We ran MACE-MPA-0 (machine-learned potential) on AgCuSn$_{2}$ [Pnnm, No. 58] and found that its bulk modulus is 58 GPa. When Ti$_{2}$Rh$_{3}$Co$_{3}$ [P$\bar{4}$m2, No. 115] (under biaxial strain of +1% in the (001) plane) is calculated with PBE, the theoretical band gap is 0.00 eV.